Computed values

bixbyite In2O3 (space group Ia-3, cubic), Al_In-Ga_In pair, charge +1, spin 1/2, on the In site with 6 O at a mean 2.18 Å and the In site with 6 O at a mean 2.19 Å, about C1 symmetry, nucleus: Ga with 5 O at 1.91 to 2.06 Å, part of the defect, 2.71 Å from the atom with the most spin by DD-PBE0 on HSE06 geometries (remark: the isotropic part lacks core polarization) → Fermi contact term for ⁶⁹Ga -44.8 MHz, dipolar hyperfine coupling T(⁶⁹Ga) (A∥ = A_iso + 2T) -1.15 MHz